DFT results

crystal	space group	case	theory	remark	result	expt.
KF	Fm-3m	+1.5% uniaxial strain along [111], other dimensions held	PBEsol	-	mean nearest-neighbour (NN) spacing 2.668 Å; smallest first-neighbour distance of fluorine 2.668 Å; distance from fluorine to the furthest atom in its first coordination sphere 2.668 Å	-
Sr2MgWO6	I4/m	-3.6% biaxial strain in the (001) plane, other dimensions held	LDA	doubtful	hole effective mass (harmonic mean over directions) 2.227 m0	-
BiSbTe3	P3m1	+4.5% uniaxial strain along [11-20]	MACE-MPA-0+D3(BJ) (machine-learned potential)	-	mean atomic volume 33.0 Å³ per atom	-
Ba$_2$MnCdO$_4$	P4/mmm, tetragonal	-	MACE-MPA-0 (machine-learned potential)	-	mean atomic volume 18.8 Å³ per atom	-
Ca$_2$Mg$_2$OF$_6$	Pmmn, orthorhombic	-	PBE+D3(BJ)	-	average electron effective mass 0.51 m0	-
corundum-type Ga$_2$O$_3$	-	-	PBEsol	-	lattice parameter a 4.998 Å; c 13.44 Å; ρ$_{calc}$ 6.425 g/cc; mean nearest-neighbour (NN) spacing 1.929 Å; smallest first-neighbour distance of oxygen 1.929 Å; distance from oxygen to the furthest atom in its first coordination sphere 2.076 Å	a = 4.98, c = 13.49 Å (corundum type), density = 6.44 g/cm³ (alpha)
Sc$_3$In$_3$AlN$_7$	Cm, monoclinic	+3% isotropic strain within the (001) plane	mBJ	doubtful	average electron effective mass 0.27 m0	-
Ga5AlP3As3	Pmm2	+2% uniaxial strain along [001]	PBEsol	-	lattice parameter a 3.904 Å; length of lattice vector b 3.904 Å; c 16.97 Å; ρ$_{calc}$ 4.452 g/cc; mean nearest-neighbour (NN) spacing 2.405 Å; smallest first-neighbour distance of gallium 2.378 Å	-
Cs$_3$BiSbCl$_9$	P3m1, trigonal	-	PET-OMat-S (machine-learned potential)	-	mean atomic volume 36.7 Å³ per atom	-
PbTaO$_3$	Pm$\bar{3}$m, cubic	-	LDA	without LO-TO splitting	ω$_{max}$(Γ) 599 cm⁻¹	-
NiPd2Zn	P4/mmm	on the lattice of NiCu2Zn	AM05	-	DOS within ~0.2 eV of E$_F$ 0.970 states/eV per atom; mean Fermi velocity ⟨v$_F$⟩ 3.239 10⁵ m/s; spin polarisation near the Fermi level -8.62 %; maximum atom-resolved spin moment 0.299 μB	-
Cu$_3$TaAs$_2$I$_2$	Cmm2, orthorhombic	+1.5% isotropic strain within the (010) plane	r2SCAN	-	hole effective mass (harmonic mean over directions) 0.445 m0	-
SbNbSe$_2$Te$_2$	P$\bar{6}$m2, hexagonal	cell parameters taken from AsNbSe$_2$Te$_2$	PBE+D3(BJ)	-	mean nearest-neighbour (NN) spacing 2.819 Å; average of the 6 shortest interatomic distances from the Sb site 3.041 Å	-
Cu$_2$NiSn	Amm2, orthorhombic	(001) plane strained biaxially by +2%, remaining dimensions unchanged	PBEsol	-	mean nearest-neighbour (NN) spacing 2.582 Å; smallest first-neighbour distance of copper 2.522 Å; distance from copper to the furthest atom in its first coordination sphere 3.008 Å	-
CSi$_5$	P3m1, trigonal	-	r2SCAN	-	ρ$_{calc}$ 2.520 g/cc; mean nearest-neighbour (NN) spacing 2.129 Å; lattice parameter a 3.597 Å; c 8.967 Å; average of the 4 shortest interatomic distances from the C site 2.092 Å	-
zinc-blende ZnS	F-43m	-	SCAN	-	hole effective mass (harmonic mean over directions) 0.391 m0	hole mass = 0.59 m_e (zincblende, 300 K)